r²SCAN+rVV10 gives TaRbH2Cl8 (P-1, No. 2) a m_h* at 20° from [110] of 2.6 m0, a m_h* at 25° from [1−10] of 6.5 m0 and a m_h* at 20° from [101] of 26 m0.
r²SCAN+rVV10 predicts that K3Ce2TmS6 (C2/m) has a hole effective mass along the b axis of 34 m0.
r²SCAN+rVV10 predicts that PaHTeS (R3m) has an effective mass of holes in the a–b plane of 1.5 m0 and an effective hole mass along the crystallographic c axis of 1.1 m0.
r²SCAN+rVV10 gives thallium barium technetium bromide (Tl2BaTcBr8) (P2/m, No. 10) a valence-band hole effective mass at an angle of 6° to the reciprocal axis c* of 0.70 m0 and a valence-band hole effective mass at an angle of 6° to a of 1.5 m0.
DFT-r2SCAN gives magnesium mercury sulfide (MgHgS2) (P3m1, No. 156) an effective mass of holes in the a–b plane of 0.75 m0 and an effective hole mass along the crystallographic c axis of 4.7 m0.
DFT-r2SCAN gives copper titanium sulfide (Cu4TiS4) (I-42m, No. 121) an effective mass of holes in the a–b plane of 1.6 m0 and an effective hole mass along the crystallographic c axis of 3.4 m0.
r²SCAN+rVV10 predicts that In2Na2Te3S (C2, No. 5) has a valence-band hole effective mass at an angle of 4° to a of 0.34 m0, a hole effective mass along the b axis of 1.7 m0 and a valence-band hole effective mass at an angle of 4° to the reciprocal axis c* of 1.9 m0.
DFT-r2SCAN gives Ba2EuNbO6 (C2/c) a valence-band hole effective mass at an angle of 19° to a of 3.5 m0, a hole effective mass along the b axis of 4.0 m0 and a valence-band hole effective mass at an angle of 19° to the reciprocal axis c* of 4.1 m0.
r²SCAN+U gives VSb2O5 (Pnma) a hole effective mass along the a axis of 4.6 m0 and a hole effective mass along the b axis of 34 m0.
r²SCAN+rVV10 gives thallium neodymium dysprosium selenide (Tl3Nd2DySe6) (C2/m, No. 12) an out-of-plane hole effective mass (⊥ ab) of 0.18 m0, a hole effective mass along the a axis of 0.40 m0 and a hole effective mass along the b axis of 0.40 m0.
DFT-r2SCAN predicts that MgZnTi2O6 (C2/c) has a hole effective mass along the b axis of 3.0 m0, a m_h* at 25° from [101] of 3.7 m0 and a m_h* at 8° from [10−1] of 7.2 m0.
r²SCAN+rVV10 predicts that Na2Cs3I3Cl2 (I4/mmm, No. 139) has an effective mass of holes in the a–b plane of 1.4 m0.
DFT-r2SCAN predicts that Al3BC3 (P63cm) has an effective mass of holes in the a–b plane of 1.7 m0 and an effective hole mass along the crystallographic c axis of 0.85 m0.
DFT-r2SCAN gives strontium palladium oxide (SrPdO3) (R-3c, No. 167) an effective mass of holes in the a–b plane of 2.0 m0 and an effective hole mass along the crystallographic c axis of 1.5 m0.
DFT-r2SCAN predicts that Bi2CmO4I (P4/mmm, No. 123) has an effective mass of holes in the a–b plane of 1.4 m0.
r²SCAN+rVV10 predicts that thallium scandium protactinium selenide (Tl3Sc3PaSe8) (R-3m, No. 166) has an effective mass of holes in the a–b plane of 43 m0.
r²SCAN+U+rVV10 gives VO(SO4)·5H2O (Pmn21) a hole effective mass along the b axis of 32 m0.
DFT-r2SCAN predicts that calcium copper nitride (CaCuN) (C2/c, No. 15) has an effective hole mass along a direction tilted 6° from the normal to the b–c plane of 0.23 m0, a hole effective mass along the b axis of 3.4 m0 and a m* of holes at 6° from the c-axis of 3.8 m0.
r²SCAN+rVV10 gives SrAg2SnSe2S2 (C2) a valence-band hole effective mass at an angle of 6° to the reciprocal axis c* of 0.28 m0, a valence-band hole effective mass at an angle of 6° to a of 0.35 m0 and a hole effective mass along the b axis of 1.0 m0.
DFT-r2SCAN predicts that cesium rubidium cadmium hydride (Cs2RbCdH5) (I4/mcm, No. 140) has an effective mass of holes in the a–b plane of 0.90 m0 and an effective hole mass along the crystallographic c axis of 1.5 m0.
DFT-r2SCAN gives SnK2P2O7 (P21/c, No. 14) a hole effective mass along the b axis of 17 m0, an effective hole mass along a direction tilted 3° from the normal to the b–c plane of 27 m0 and a m* of holes at 3° from the c-axis of 39 m0.
r²SCAN+rVV10 gives Cs2RbAgCl4 (Cmcm) a hole effective mass along the a axis of 6.9 m0 and an effective hole mass along the crystallographic c axis of 22 m0.
DFT-r2SCAN predicts that LiAmTi2O6 (Pmc21) has a hole effective mass along the b axis of 19 m0 and an effective hole mass along the crystallographic c axis of 42 m0.
r²SCAN+U predicts that calcium nickel oxide (Ca6Ni5O15) (P21, No. 4) has a valence-band hole effective mass at an angle of 26° to a of 23 m0.
r²SCAN+rVV10 predicts that NpH2Br (R-3m, No. 166) has an effective mass of holes in the a–b plane of 4.9 m0.
DFT-r2SCAN gives CuTaO3 (Pnma) a hole effective mass along the b axis of 5.6 m0, an effective hole mass along the crystallographic c axis of 7.1 m0 and a hole effective mass along the a axis of 9.9 m0.
r²SCAN+U+rVV10 predicts that cesium neptunium vanadium iodide (CsNpVI6) (P312, No. 149) has an effective mass of holes in the a–b plane of 4.0 m0.
DFT-r2SCAN gives cobalt diphosphide (P21/c, No. 14) an effective hole mass along a direction tilted 8° from the normal to the b–c plane of 0.29 m0, a hole effective mass along the b axis of 1.2 m0 and a m* of holes at 8° from the c-axis of 1.5 m0.
r²SCAN+rVV10 predicts that Ge2SiF8 (C2/m, No. 12) has a hole effective mass along the b axis of 2.1 m0, a valence-band hole effective mass at an angle of 5° to the reciprocal axis c* of 2.7 m0 and a valence-band hole effective mass at an angle of 5° to a of 23 m0.
r²SCAN+rVV10 gives SbSe2 (Cm, No. 8) a m* of holes at 7° from the c-axis of 0.26 m0, a hole effective mass along the b axis of 0.46 m0 and an effective hole mass along a direction tilted 7° from the normal to the b–c plane of 1.5 m0.
DFT-r2SCAN predicts that Rb3BiP2O8 (P-3m1, No. 164) has an effective mass of holes in the a–b plane of 1.8 m0 and an effective hole mass along the crystallographic c axis of 2.5 m0.
DFT-r2SCAN gives hexagonal GaYO3 (P63cm, No. 185) an effective mass of holes in the a–b plane of 5.8 m0 and an effective hole mass along the crystallographic c axis of 2.3 m0.